GGA-PBE gives K2H4PN (space group Pm, no. 6) (remark: doubtful: the cell and its end members may not have kept one structure) an enthalpy of mixing ΔH_mix from the P21/m end members KH2N and KH2P of 8.656 meV/atom.